* TiSnF₆ (R3̄): the Bethe-Salpeter equation (on r²SCAN's bands) binding energy of the lowest singlet exciton by the Bethe-Salpeter equation 1.032 eV, height of the first bright exciton above the lowest singlet 0.000 meV, total oscillator strength of the first bright exciton 0.71 per nm³, best-polarised oscillator strength of the first bright exciton 2.1 per nm³, height of the lowest singlet exciton above the lowest triplet 68.9 meV
* SbOBr (Pnma): the Bethe-Salpeter equation (on r²SCAN's bands) binding energy of the lowest singlet exciton by the Bethe-Salpeter equation 0.509 eV, height of the first bright exciton above the lowest singlet 0.000 meV, total oscillator strength of the first bright exciton 2.51 per nm³, best-polarised oscillator strength of the first bright exciton 7.5 per nm³, height of the lowest singlet exciton above the lowest triplet 455.2 meV